Calculated properties

## zinc molybdenum oxide (ZnMoO4) [P2/c], Sn_{Mo} defect, site fraction 1/4
r2SCAN+rVV10 results
remark: doubtful
calculated widest band gap in the vicinity of the Fermi level: 1.980 eV
experiment: undoped ZnMoO4 (wolframite, P2/c): band gap 3.22 eV

## HfZrAu2 [P4mm], neutral Au-on-Hf antisite, 32-atom cell, from the pure elements
DFT-r2SCAN results
E_f: 1.47 eV

## HfTa2Ge2 [P4/mbm], (100) surface plane, 13.9 Å slab
DFT-HSE06 results
calculated energy band gap: 0.00 eV

## Ni5GeAs2 [Immm]
DFT-r2SCAN results
mean atomic volume: 12.6 Å3/atom